Calculated properties

| Formula | Symmetry | Case | Functional | Remark | Result |
|---|---|---|---|---|---|
| (10$\bar{1}$0) Sr$_{2}$Zn$_{6}$Ga$_{3}$ surface | P$\bar{6}$2m, hexagonal | 20.0 Å thick layer | r²SCAN+D3(BJ)-ATM | - | density of states within about 0.2 eV of the Fermi energy 0.378 states/eV per atom |
| (1 0 0) MgZr$_{2}$As$_{2}$ surface | P4/mbm, tetragonal | 14.6 Å thick layer | HSE06 hybrid DFT | - | density of states within about 0.2 eV of the Fermi energy 0.654 states/eV per atom |
| Mg$_{2}$Ru$_{2}$P | P4/mbm, tetragonal | - | r²SCAN+SOC | - | density of states within about 0.2 eV of the Fermi energy 0.300 states/eV per atom |
| (10$\bar{1}$0) MgNi$_{2}$In surface | P6$_{3}$/mmc, hexagonal | 7.4 Å thick layer | DFT-LDA | doubtful | density of states within about 0.2 eV of the Fermi energy 0.691 states/eV per atom |
| (1 0 1) Nb$_{5}$Cr$_{4}$Fe surface | P4/mmm, tetragonal | 9.0 Å thick layer | optB88-vdW | - | density of states within about 0.2 eV of the Fermi energy 1.055 states/eV per atom; spin polarization near E$_{F}$ -8.06 %; largest single-site spin moment (m$_{max}$) 3.554 Bohr magnetons |
| (1 1 0) Nb$_{4}$W$_{3}$Mo$_{4}$ surface | C2/m, monoclinic | 4.4 Å thick layer | r²SCAN+SOC | - | density of states within about 0.2 eV of the Fermi energy 1.071 states/eV per atom |
| (1 0 0) Sc$_{2}$HfGe$_{2}$ surface | P4/mbm, tetragonal | 7.1 Å thick layer | AM05 | - | density of states within about 0.2 eV of the Fermi energy 1.514 states/eV per atom |
| (11$\bar{2}$0) TaMoSi$_{2}$C$_{4}$ surface | P3m1, trigonal | 7.8 Å thick layer | r2SCAN meta-GGA | - | density of states within about 0.2 eV of the Fermi energy 0.257 states/eV per atom |
| (11$\bar{2}$0) BaPdAg$_{2}$ surface | R$\bar{3}$m, rhombohedral | 9.3 Å thick layer | DFT (PBEsol) | - | density of states within about 0.2 eV of the Fermi energy 0.504 states/eV per atom |
| (0 0 1) CaLa$_{4}$N$_{4}$ surface | I4/m, tetragonal | 10.5 Å thick layer | r2SCAN meta-GGA | - | density of states within about 0.2 eV of the Fermi energy 0.381 states/eV per atom |
| Ni2AgIn2 | - | (11-20) film, about 9 Å thick, with Pd for the outermost Ag | BEEF-vdW | doubtful | density of states within about 0.2 eV of the Fermi energy 0.526 states/eV per atom |
| Nb2PdSi2 | P4/mbm | - | r2SCAN meta-GGA | - | density of states within about 0.2 eV of the Fermi energy 0.536 states/eV per atom |
| (10$\bar{1}$0) TiPdIn surface | P$\bar{6}$2m, hexagonal | 17.6 Å thick layer | r2SCAN meta-GGA | - | density of states within about 0.2 eV of the Fermi energy 0.503 states/eV per atom; spin polarization near E$_{F}$ 36.82 %; largest single-site spin moment (m$_{max}$) 0.986 Bohr magnetons |
| (1 0 0) BaPtGa surface | P4/nmm, tetragonal | 11.6 Å thick layer | r2SCAN meta-GGA | - | density of states within about 0.2 eV of the Fermi energy 0.665 states/eV per atom |
| (1 1 0) MnPd$_{2}$Sn surface | Fm$\bar{3}$m, cubic | 4.5 Å thick layer | r²SCAN+rVV10 | - | density of states within about 0.2 eV of the Fermi energy 0.543 states/eV per atom; spin polarization near E$_{F}$ 1.51 %; largest single-site spin moment (m$_{max}$) 4.413 Bohr magnetons |
| (0 0 1) V$_{11}$Mo surface | Immm, orthorhombic | 19.0 Å thick layer | DFT (PBEsol) | - | density of states within about 0.2 eV of the Fermi energy 1.551 states/eV per atom |
| (11$\bar{2}$0) Ta$_{3}$WC$_{3}$ surface | R3m, rhombohedral | 4.6 Å thick layer | vdW-DF-C09 | - | density of states within about 0.2 eV of the Fermi energy 0.504 states/eV per atom |
| (1 1 0) HfPt$_{2}$Au surface | P4/mmm, tetragonal | 4.9 Å thick layer | DFT-LDA | doubtful | density of states within about 0.2 eV of the Fermi energy 0.384 states/eV per atom |
| GeSbTe$_{3}$ | R3m, rhombohedral | nanosheet, 3-layer-thick film | r2SCAN meta-GGA | - | density of states within about 0.2 eV of the Fermi energy 0.452 states/eV per atom |
| (1 0 0) PdNiAu$_{6}$ surface | I4/mmm, tetragonal | 8.1 Å thick layer | HSE06 hybrid DFT | doubtful | density of states within about 0.2 eV of the Fermi energy 0.265 states/eV per atom |
| (10$\bar{1}$0) SrMgAu$_{2}$Ga$_{2}$ surface | P$\bar{3}$m1, trigonal | 15.4 Å thick layer | TM | - | density of states within about 0.2 eV of the Fermi energy 0.479 states/eV per atom |
| LaRhAgGa$_{2}$ | P4/nmm, tetragonal | - | OFR2 | - | density of states within about 0.2 eV of the Fermi energy 0.535 states/eV per atom |
| CuAl3 | R-3m | - | MS-B86bl | - | density of states within about 0.2 eV of the Fermi energy 0.364 states/eV per atom |
| (0 1 0) WMoSiGe$_{3}$ surface | Cm, monoclinic | 6.5 Å thick layer | DFT (PBEsol) | - | density of states within about 0.2 eV of the Fermi energy 0.729 states/eV per atom |
| GaGe$_{2}$Bi | I$\bar{4}$2d, tetragonal | - | WC | - | density of states within about 0.2 eV of the Fermi energy 0.111 states/eV per atom |
| Y$_{2}$IrSi$_{2}$ | P4/mbm, tetragonal | - | optB88-vdW | - | density of states within about 0.2 eV of the Fermi energy 0.499 states/eV per atom |
| (11$\bar{2}$0) Ta$_{2}$AlC surface | R3m, rhombohedral | 6.1 Å thick layer | HSE06 hybrid DFT | - | density of states within about 0.2 eV of the Fermi energy 0.352 states/eV per atom |
| (1 1 0) CoNiAs surface | F$\bar{4}$3m, cubic | 5.7 Å thick layer | r²SCAN+rVV10 | - | density of states within about 0.2 eV of the Fermi energy 0.644 states/eV per atom |
| (3 1 1) L12 PtNi$_{3}$ surface | - | 6.5 Å thick layer | WC | - | density of states within about 0.2 eV of the Fermi energy 1.584 states/eV per atom; spin polarization near E$_{F}$ -72.44 %; largest single-site spin moment (m$_{max}$) 0.824 Bohr magnetons |
| Sc2VC2 | C2/c | (010) surface, 14.5 Å film | DFT (PBEsol) | - | density of states within about 0.2 eV of the Fermi energy 0.706 states/eV per atom |
| (0 1 0) Ag$_{2}$AsS$_{3}$ surface | Imm2, orthorhombic | 17.1 Å thick layer | DFT (PBEsol) | - | density of states within about 0.2 eV of the Fermi energy 0.368 states/eV per atom |
| (10$\bar{1}$1) Ag$_{3}$Cu$_{2}$ surface | R$\bar{3}$m, rhombohedral | 12.0 Å thick layer | DFT-LDA | - | density of states within about 0.2 eV of the Fermi energy 0.292 states/eV per atom |